Computed values

| crystal | space group | system | method | remark | EA [eV] | experiment |
|---|---|---|---|---|---|---|
| 1T-HfSe2 | P-3m1 | free-standing 2D crystal, 2 layers | DFT-PBEsol | - | 5.16 | - |
| NaBiAsBr | R3m | free-standing 2D crystal, 1 layer | HSEsol | doubtful | 3.75 | - |
| Zn2SSe(010) slab | Cm | 9.7 Å film | DFT-PBEsol | - | 3.67 | - |
| AlBAs2 | R3m | (11-20) surface, 3.7 Å film | DFT-PBEsol | - | 4.08 | - |
| corundum-type In2O3 | R-3c | (0001) surface, 7.3 Å film | DFT-PBEsol | - | 5.17 | In2O3 (Ia-3): electron affinity = 4.5 eV |
| Sr2Ca2SiGe(100) slab | Pmn2_1 | 9.8 Å film | PW91 | - | 2.63 | - |
| wurtzite GaAs | P63mc | (11-20) surface, 12.0 Å film | DFT-PBE | - | 3.87 | GaAs (F-43m): electron affinity = 4.07 eV (p-type) |
| rhombohedral BN | - | free-standing 2D crystal, 2 layers | r2SCAN+rVV10 | doubtful | 0.90 | BN (cubic, F-43m): electron affinity = -0.3 eV |